* GaPO4 (space group Pnma): PBEsol effective mass of electrons 0.42 m₀
* Al3BAs4 (space group Cm): PBE effective mass of electrons 0.13 m₀
* TiSi₂O₆ (space group C222): PBEsol (remark: doubtful) effective mass of electrons 3.14 m₀
* SnTiZn₂O₆ (space group C2/m): RPBE+U effective mass of electrons 0.35 m₀
* GeBi₂Sb₂S₇ (space group P3m1): PBEsol effective mass of electrons 0.21 m₀
* GaYCu₂S₄ (space group I4̄): PBEsol effective mass of electrons 0.27 m₀
* Sr3ZrSn2O9 (space group Cmmm), +2% biaxial strain in the (010) plane, other dimensions held: PBEsol effective mass of electrons 0.30 m₀
* Ga₂InScO₆ (space group R3), in the ScAl₂InO₆ lattice: PBEsol effective mass of electrons 0.32 m₀
* Na2BaMgPNO8 (space group P3): GLLB-SC effective mass of electrons 0.87 m₀
* AlB₂N₃ (space group Cmc2₁): r2SCAN effective mass of electrons 0.84 m₀
* GeSi₁₁ (space group Cm): GLLB-SC (remark: doubtful) effective mass of electrons 0.28 m₀
* Ge₂SiN₄ (space group Pm), uniaxially strained by +1% along [010]: LDA effective mass of electrons 0.35 m₀
* α-quartz-type GaAsO₄, -2.4% uniaxial deformation along [112̄0], cell otherwise fixed: PBEsol effective mass of electrons 0.41 m₀
* AuBr (space group I41/amd), at 6 GPa: AM05 effective mass of electrons 0.08 m₀
* MnNaAs (space group P4/nmm), +1.2% (110) biaxial strain: PBE (remark: doubtful: the gap is so narrow that the bands may be inverted) effective mass of electrons 1.81 m₀
* 6H-SiC, +3% (0001) biaxial strain: PBEsol effective mass of electrons 0.40 m₀ [experimental value: unstrained SiC (6H, P63mc): electron mass 0.69 m_e]
* Bi₃Ba₄NaO (space group I4/mcm), +3% uniaxial deformation along [001], cell otherwise fixed: PBEsol (remark: doubtful: the gap is so narrow that the bands may be inverted) effective mass of electrons 0.39 m₀
* ordered Ga₀.₈₇₅Al₀.₁₂₅P (space group P4̄m2), ε_biax = +2.4% in the (001) plane, all other strains zero: PBEsol effective mass of electrons 0.32 m₀
* SiO2 (space group P6222), +1% biaxial strain in the (0001) plane: optB88-vdW effective mass of electrons 0.53 m₀ [experimental value: SiO2 (amorphous): electron mass 0.5 m_e (film, tunnelling effective mass, thermally grown thin oxide, Fowler-Nordheim tunnelling)]
* VInO₄ (space group Cmmm): AM05 effective mass of electrons 0.76 m₀
* ordered Mg₀.₅Zn₀.₅O (space group Cm): GLLB-SC effective mass of electrons 0.36 m₀
* MoS₂, freestanding sheet, in-plane ε_xx = ε_yy = -2.4%: LDA effective mass of electrons 0.72 m₀
* Cd3Zn2Se5 (space group R3m), +1.5% biaxial strain in the (11-20) plane, other dimensions held: r2SCAN effective mass of electrons 0.10 m₀
* CuLuNBr (space group P3m1): PBEsol effective mass of electrons 0.33 m₀